an O vacancy near the interface of amorphous Al2O3 on amorphous SiO2 (2.1 Å into the amorphous Al2O3 from interface 1, total charge +1, reaction: H in the O vacancy → the vacancy + H on a nearby anion) was studied in r2SCAN + transition-state theory with a kT/h prefactor (remark: one path at one site in one model; not checked against measurements), where its log10 of the zero-point-corrected forward rate per second (at 125 °C) equals -24.2 and its log10 of the zero-point-corrected forward rate per second (at 400 °C) equals -8.8.
A Zn atom (bonded to 4 O at 1.93 to 2.09 Å) (the higher in coupling of 2 such) in amorphous oxide with a metal composition of In:Ga:Zn = 1:1:2 (pristine structure from quench run 6) was studied in r2SCAN (remark: such values missed their lab check; a learned potential made the glass), where its quadrupole coupling C_Q of ⁶⁷Zn equals 31.5 MHz and its field-gradient asymmetry η equals 0.43.
The ligand transfer F* + SiCl4 → Cl* + SiFCl3, which hands Cl to a top Y atom (originally bonded to 8 F) on YF3 (010) (1.66 nm^2 surface supercell) was studied in r2SCAN+rVV10 (remark: not checked against measurements), where its adsorption energy before reaction (negative if bound) equals -0.54 eV, its reaction energy (from the separated reactants to the separated products) equals -0.42 eV, its reaction energy (from the separated reactants to the adsorbed products, before desorption) equals -0.99 eV and its desorption energy of the gaseous product equals 0.56 eV.
Within r2SCAN ΔSCF, an O atom (bonded to 1 Ti at 1.70 Å and 1 Mg at 1.96 Å with an angle of 127°; bonded to the added Mg; 2.0 Å into the monoclinic HfO2(010) from the electrode's outer plane) at Mg on Hf's site (3.2 Å into the monoclinic HfO2(010) from the electrode's outer plane) in a stack of (010)-oriented monoclinic HfO2 between two (001)-oriented TiN electrodes with O added at an areal density of 3.7 nm⁻² (remark: atoms' shifts narrowly missed their lab check; one small model of the interface) is found to have a core-level O 1s binding-energy shift (relative to the same atom without the defect) of -0.57 eV.
A surface Mo atom (bonded to 10 Mo, and to C and O of the adsorbate; level with the adsorbate-free surface's top heavy atom; one of 6 alike) beside the adsorbed product of the step Mo(CO)6 → Mo(CO)5* + CO* on Mo(110) (clean surface) (adsorption density 0.89 nm⁻²) was studied in PBEsol ΔSCF on r2SCAN+rVV10 geometries (remark: its lab check passed, but had no case like this; the product may have lower forms), where its core-level Mo 3d5/2 binding energy (from the Fermi level, calibrated to one measured line) equals 227.80 eV and its core-level Mo 3d5/2 binding-energy shift (relative to the substrate's own line) equals -0.10 eV.
A C atom (in C3H9Si; bonded to 3 H and Si, and to Ti of the surface) of reacted SiMe3Cl (split into C3H9Si (on N and Ti) and Cl (on Ti)) on bare (100) face of TiN (adsorption density 0.86 nm⁻²) was studied in PBEsol ΔSCF on r2SCAN+rVV10 geometries (remark: its lab check passed, but had no case like this; other products may be lower), where its core-level C 1s binding energy (from the Fermi level, calibrated to one measured line) equals 284.99 eV.
Within LAK on r2SCAN geometries, a Ga atom (bonded to 5 O; 3.30 Å from the defect) at an O vacancy holding two H (charge 0; as two H on metals; the missing O was bonded to 2 Ga and 2 Zn; nearest metals Zn at 1.8 Å, Ga at 2.0 Å, Ga at 2.1 Å, Zn at 2.3 Å and Ga at 3.3 Å) in amorphous Ga-Zn oxide (Ga:Zn = 5:1) (remark: such values missed their lab check; a learned potential made the glass) is found to have a quadrupole coupling C_Q of ⁷¹Ga of 14.1 MHz.
gas-phase dissociative attachment (e + Ta(CF3)Cl4 → CF3⁻ + TaCl4) was studied in PBE0-D3(BJ)//ωB97X-D3(BJ) (remark: not checked against measurements), where its thermochemical threshold energy at 0 K equals 0.51 eV.
a (001)-oriented ferroelectric KNbO3 film (P4mm) sandwiched between short-circuited iridium-terminated IrAl(001) electrodes (17-cation-layer film, KO termination, CsCl-structured IrAl strained to the film lattice, abrupt monodomain model, polarization pointing from the first layer to the last) was studied in r2SCAN+rVV10 (remark: not checked against measurements; the electrode is strained by up to 6.1%), where its density of states at the Fermi level in cation plane 13 equals 0.00013 per eV per cation, its density of states at the Fermi level in cation plane 14 equals 0.017 per eV per cation, its density of states at the Fermi level in cation plane 15 equals 0.0023 per eV per cation, its density of states at the Fermi level in cation plane 16 equals 0.32 per eV per cation and its density of states at the Fermi level in cation plane 17 equals 0.22 per eV per cation.
Within r2SCAN, Zr_Al-V_Al pair in Al1 Zr1 [Cmcm, #63] (remark: this method missed its lab check on diffusion in compounds; uses lower magnetic states in which it wasn't relaxed) is found to have a migration barrier (along a) of 1.84 eV, an activation energy of diffusion, formation plus migration (along a, stoichiometric crystal at 300 °C) of 5.04 eV, a migration barrier (along c) of 0.97 eV and an activation energy of diffusion, formation plus migration (along c, stoichiometric crystal at 300 °C) of 4.16 eV.
The band of the bend of OH bonded to Si (mixed with the motion of the slab's own bonds; Si-O stretch of OH bonded to Si; 3 modes per cell) on Si0.5Ge0.5(100), with OH on each dimer's Si and H on its Ge, on alternate sides of the row (supercell cross-section 1.2 nm²) was studied in rev-vdW-DF2 (remark: not checked against measurements; one random arrangement of the alloy), where its infrared intensity (per cell, field normal to the surface) equals 30 km/mol.
O substituting for S in free-standing monolayer 1T-ZrS2 was studied in HSE06 (remark: not checked against measurements), where its formation energy when neutral (from O2 gas and α-S) equals -2.28 eV.
Within RPBE//rev-vdW-DF2, the dissociation of adsorbed SiH3N(CH3)2 into adsorbed SiH2N(CH3)2 and H on O-covered, Si-terminated tetragonal MoSi2(112) (12.1 O nm⁻²) (cell cross-section 1.24 nm^2) (remark: the layer has a lower arrangement that the search missed; the surface itself rearranges; may include a further rebuilding of the surface; any barrier to entering the layer is left out) is found to have an energy of the transition state relative to the gas-phase reactant of 0.90 eV.
Within r2SCAN, an O vacancy with added S near the interface of amorphous Al2O3 on amorphous InGa3Zn2O8 (0.7 Å into the amorphous Al2O3 from interface 1) (remark: one site in one model; the glass itself may hold the carrier; includes a wider rearrangement of the stack; an unsure charge correction; its depth differs with its charge; the same calculation in HSE06 missed its lab check) is found to have a transition level above valence band of amorphous InGa3Zn2O8 (+3/+2) of 0.40 eV.
The reaction Ta(NtBu)(NMe2)3 → C10H26N4Ta* + H* (by C-H scission; Ta(NtBu)(NMe2)3 = (tert-butylimido)tris(dimethylamido)tantalum) on bare W(110) slab (simulation cell cross-section 1.13 nm²) was studied in rev-vdW-DF2//r2SCAN+rVV10 (remark: r2SCAN+rVV10 missed its lab check on barriers), where its activation barrier (from the adsorbed state) equals 0.61 eV and its transition-state energy (relative to the separated reactants) equals -3.38 eV.
The reaction In-O + H2O → In-OH + H-O of one molecule with one In-O bond in InGaZnO4 with an amorphous structure (single representative site, r(In–O) = 2.19 Å, 6 O on the attacked In, 4 In on the leaving O, angles to the bond 108°/112°/139°) was studied in PBE0-D3(BJ) on r2SCAN+rVV10 geometries (remark: barely checked against measurements; a learned potential made the glass; probably about 0.2 eV too low, to judge by coupled cluster on molecules; the search is unsure in glasses with a metal; the attacked bond doesn't fully break), where its transition-state energy (relative to the free gas and the empty glass) equals 1.19 eV.
Within r2SCAN-D4/SMD//B3LYP-D4 with no outer waters, the formation of [SbF5(OH)]⁻ and H2O from [SbF4(OH)2]⁻ and HF in aqueous media (remark: not checked against measurements, and ωB97M-V/SMD's mean absolute error on binding constants is 8.1 log units) is found to have a log10 of the equilibrium constant at 25 °C of 5.2.
Within RPBE ΔSCF on r2SCAN+rVV10 geometries, a C atom (bonded to 2 H, and to 3 Ir of the surface) of intact adsorbed CH2 on p(2×2)-O/Ir(111) (0.25 ML, fcc hollow) (adsorption density 0.98 nm⁻²) (remark: partly dissociated, with a bond stretched by over 18%; at best metastable, as a reacted form is lower) is found to have a core-level C 1s binding energy (from the Fermi level, calibrated to one measured line) of 284.30 eV.
Within ωB97M(2)//PBE0-D3(BJ), the gas-phase reaction Al(hfac)I2 → Al(hfac)I + I (hfac: hexafluoroacetylacetonate) (remark: not checked against measurements) is found to have a reaction enthalpy at 298 K of 285.2 kJ/mol.
Within r2SCAN, an O atom (bonded to 3 Ga; 3.87 Å from the defect) at interstitial H (charge +1; as a hydroxyl; nearest metals Ga at 2.4 Å, Zn at 2.5 Å, Zn at 2.5 Å, Ga at 2.7 Å and Ga at 2.8 Å) in amorphous ternary oxide containing gallium and zinc in a mole ratio of 2 to 1 (remark: not checked against measurements; a learned potential made the glass; without the cell's charged background, about 0.2 eV higher per unit of positive charge; with the core hole its sign may differ) is found to have an initial-state O 1s binding-energy shift (relative to its element's mean in the defect-free film) of 0.15 eV and an initial-state O 1s binding-energy shift (relative to the same atom without the defect) of 0.23 eV.
The band of the O-H stretch of hydrogen-bonded OH bonded to two Hf (the higher in wavenumber of 2 such; one mode per cell) at the reacting site after the step O-H* + MoO2Cl2 → O-MoO2Cl* + HCl on hydroxylated monoclinic HfO2(-111), with 2.3 terminal OH and 2.3 bridging OH per nm² (1.3 nm² cell) was studied in PBEsol (remark: not checked against measurements; the product may have lower forms), where its infrared intensity (per cell, field normal to the surface) equals 27 km/mol.
Within LAK + defect scattering theory, Cl substituting for Al in an off-center position in Al3 Ir1 [P6_3/mmc, #194] (crystallographic position 4f, occupied by Al in the ideal crystal) (remark: not checked against measurements; the lattice has imaginary phonons in one or more functionals; a host atom left its site as it relaxed; may depend on the cell's size) is found to have a residual resistivity in the dilute limit (averaged over directions) of 76.8 μΩ cm per at.%.
Within harmonic transition-state theory on rev-vdW-DF2, the reaction Ir(CH2CHCH2)* + H* → Ir* + CH3CHCH2* on Si-terminated IrSi(011) (axes b < a < c) (remark: this method missed its lab check on barriers; the saddle is only one stage's, and another may be higher; the barrier may be far too high, as the path may not begin at the reactant's lowest pose; DFT didn't follow the whole path) is found to have a log10 of the forward rate constant in s⁻¹ (200 °C, per site at unit coverages) of -6.5, a log10 of the forward rate constant in s⁻¹ (300 °C, per site at unit coverages) of -3.0, a log10 of the forward rate constant in s⁻¹ (400 °C, per site at unit coverages) of -0.6 and a log10 of the backward rate constant in s⁻¹ (300 °C, per site at unit coverages) of 6.2.
Within harmonic transition-state theory on RPBE//rev-vdW-DF2, RuF5* + SiH3* → RuF4* + SiH3F* on Ru(0001) (remark: a lower path, on which other bonds change too, may exist; a reactant or product has no intact minimum; further bonds break past the saddle) is found to have a log10 of the forward rate constant in s⁻¹ (200 °C, per site at unit coverages) of -0.1, a log10 of the forward rate constant in s⁻¹ (300 °C, per site at unit coverages) of 2.1 and a log10 of the forward rate constant in s⁻¹ (400 °C, per site at unit coverages) of 3.6.